Task: estimate the rev-vdW-DF2 result for the reaction (CH3)2NNH2* → N(CH3)2* + NH2* on Mo(110) precovered with 1.7 PhEt per nm² (1.75 nm² cell, PhEt: ethylbenzene) (remark: this method missed its lab check on clean surfaces' barriers; the search may have missed a lower arrangement of the layer; any barrier to entering the layer is left out).
Answer: apparent activation barrier, referenced to the gas-phase reactant -0.90 eV

Task: estimate the optB88-vdW//rev-vdW-DF2 result for the reaction CH3CH2OH* → CH2CH2OH* + H* on Ru(0001) precovered with 1.9 chd per nm² (1.59 nm² cell, chd: 1,3-cyclohexadiene) (remark: the same calculation in rev-vdW-DF2 missed its lab check on clean surfaces' barriers; any barrier to entering the layer is left out).
Answer: apparent activation barrier, referenced to the gas-phase reactant 0.06 eV